{"formula": "clean Cu(111)", "case": "reaction Ru(dmpd)2 → C14H21Ru* + H* (by C-H scission; Ru(dmpd)2 = bis(2,4-dimethylpentadienyl)ruthenium) at a full inhibitor layer of butanethiol (bound by BuSH → C4H9S* + ½ H2; 6.1 per nm²), less one molecule per cell,, 1.48 nm² periodic slab model", "xc": "optB88-vdW//r2SCAN+rVV10", "remark": "not checked against measurements; a higher saddle may lie on the way; a surface atom is drawn up, over an unknown barrier; an unconfirmed saddle", "transition-state energy referenced to the reactants at infinite separation [eV]": 2.74, "activation barrier relative to the adsorbed state [eV]": 3.56, "ΔE‡ shift of the TS level by the inhibitor (inhibited − uninhibited, best site on each) [eV]": 2.37}
{"formula": "clean Ru(0001)", "case": "reaction RuO4 → RuO3* + O* at a full inhibitor layer of diethyl sulfide (bound by Et2S → C2H5S* + C2H5*; 2.5 per nm²), less one molecule per cell,, 1.57 nm² periodic slab model", "xc": "optB88-vdW//r2SCAN+rVV10", "remark": "not checked against measurements; from a constrained structure, not a true saddle; the inhibitors move aside, over an unknown barrier", "transition-state energy referenced to the reactants at infinite separation [eV]": -4.42, "ΔE‡ shift of the TS level by the inhibitor (inhibited − uninhibited, best site on each) [eV]": 0.14}
{"formula": "amorphous SiO2 film surface with an areal OH density of 4.1/nm²", "case": "reaction [C7H5O2]* + MoO2Cl2 → Cl* + [C7H5O2]MoO2Cl at a full inhibitor layer of benzoic acid (bound by PhCOOH + OH* → C7H5O2* + H2O; 3.4 per nm²), less one molecule per cell,, 1.45 nm² periodic slab model", "xc": "rev-vdW-DF2//r2SCAN+rVV10", "remark": "not checked against measurements; a higher saddle may lie on the way; from a constrained structure, not a true saddle; one patch of a glass that a learned potential made; the slab has a lower form", "transition-state energy referenced to the reactants at infinite separation [eV]": 0.47, "activation barrier relative to the adsorbed state [eV]": 1.26}
{"formula": "bare W(110)", "case": "reaction Hf(MeCp)2Me(OMe) → Hf(MeCp)2(OMe)* + Me* (Hf(MeCp)2Me(OMe) = methoxo(methyl)bis(methylcyclopentadienyl)hafnium) at a full inhibitor layer of aniline (bound by aniline → C6H6N* + ½ H2; 2.7 per nm²), 1.48 nm² cell", "xc": "rev-vdW-DF2//r2SCAN+rVV10", "remark": "not checked against measurements; from a constrained structure, not a true saddle; its electronic state is in doubt", "transition-state energy referenced to the reactants at infinite separation [eV]": 2.37, "activation barrier relative to the adsorbed state [eV]": 3.23, "ΔE‡ shift of the TS level by the inhibitor (inhibited − uninhibited, best site on each) [eV]": 4.91}
{"formula": "bare TiN(100)", "case": "reaction ZnEt2 → ZnEt* + Et* (ZnEt2 = diethylzinc) at a full inhibitor layer of butanethiol (bound by BuSH → C4H9S* + ½ H2; 5.6 per nm²), less one molecule per cell,, 1.78 nm² cell", "xc": "r2SCAN+rVV10", "remark": "not checked against measurements; other bonds change too; the inhibitors move aside, over an unknown barrier; the reference layer relaxed to a lower form; the top may be a constrained point on the way into the layer", "transition-state energy referenced to the reactants at infinite separation [eV]": 0.45, "ΔE‡ shift of the TS level by the inhibitor (inhibited − uninhibited, best site on each) [eV]": 0.37}
{"formula": "amorphous HfO2 film surface with an areal OH density of 6.7/nm²", "case": "reaction [C6H5N]H* + LaCp3 → [C6H5N]La(C5H5)2* + CpH (LaCp3 = tris(cyclopentadienyl)lanthanum) at a full inhibitor layer of aniline (bound by aniline + OH* → C6H6N* + H2O; 4.2 per nm²), less one molecule per cell,, 1.19 nm² periodic slab model", "xc": "ωB97M-V//r2SCAN+rVV10", "remark": "not checked against measurements; one patch of a glass that a learned potential made", "transition-state energy referenced to the reactants at infinite separation [eV]": 0.72, "activation barrier relative to the adsorbed state [eV]": 2.10, "final-state energy with products adsorbed, relative to reactants at infinite separation [eV]": 0.45, "overall energy change of reaction from isolated reactants to isolated products [eV]": 0.18}
{"formula": "clean Mo(110)", "case": "reaction [C2H5O]* + Ru(tmm)(CO)3 → [C2H5O]Ru(tmm)(CO)2* + CO (Ru(tmm)(CO)3 = tricarbonyl(trimethylenemethane)ruthenium) at a full inhibitor layer of ethanol (bound by EtOH → C2H5O* + ½ H2; 5.9 per nm²), less one molecule per cell,, 1.54 nm² periodic slab model", "xc": "r2SCAN+rVV10", "remark": "not checked against measurements; a lower path may exist; from a constrained structure, not a true saddle; the reference layer relaxed to a lower form; the top may be a constrained point on the way into the layer", "transition-state energy referenced to the reactants at infinite separation [eV]": 0.51}